Simulation summary

1. rhombohedral LaAlO3(0001)/K2Pt(111) stack: r2SCAN+rVV10 work of separation (WoS) 0.928 J/m2, shortest interatomic distance across the interface 2.63 Å, dipole potential step across the interface 0.934 eV
2. Cmc21 K2Se3(010) on Fm-3m Cs2TeCl6(100), fit 3: r2SCAN+rVV10 work of separation (WoS) 0.326 J/m2, shortest interatomic distance across the interface 3.00 Å, dipole potential step across the interface 0.113 eV